Calculated properties

| crystal | space group | system | method | result |
|---|---|---|---|---|
| Mg3HgS4 | P-43m | Bi substituting for Mg, 1 in 12 | PBEsol | substitution energy 3.98 eV |
| Au2Sn3 | P63/mmc | - | SG4 | density of states within about 0.2 eV of the Fermi level 0.437 states/eV per atom |
| Bi2Sb2Se3Te3 | P2/m | - | HSE06+D3 | volume 30.7 Å³ per atom |
| Y2AuCu4Ga3 | P-4m2 | - | BEEF-vdW | density of states within about 0.4 eV of the Fermi level 0.544 states/eV per atom |
| FrRuF6 | R-3m | neutral Cu interstitial (Cu(i)), 24-atom supercell | HSE06 | largest shift of a host atom 0.372 Å |
| CoPtSi | F-43m | (110)-oriented surface, 3.9 Å thick | PBEsol+SOC | density of states within about 0.2 eV of the Fermi level 1.082 states/eV per atom; largest spin moment on one atom 1.178 μB; largest orbital moment on one atom, in size 0.110 μB |
| Y6As5S | C2/m | neutral S interstitial, 36-atom cell | HSE06 | density of states within about 0.4 eV of the Fermi level 0.108 states/eV per atom |
| Cu2Te | C2/m | neutral Cu vacancy (9-fold site), 24-atom cell | r2SCAN+D3(BJ)+SOC | density of states within about 0.4 eV of the Fermi level 0.236 states/eV per atom |
| Ta2NbGa2 | P4/mbm | (100)-oriented surface, 3.4 Å thick | LDA | density of states within about 0.2 eV of the Fermi level 1.008 states/eV per atom |
| BaHBr2 | P2/m | - | DSH | theoretical band gap 7.19 eV |
| CoPdNi2 | P4/mmm | (110)-oriented surface, 9.1 Å thick | PET-OMat-S (machine-learned potential) | surface energy 1.99 J/m² |
| Mn7AsP3 | P-6m2 | - | PET-OMat-S (machine-learned potential) | bulk modulus 140 GPa |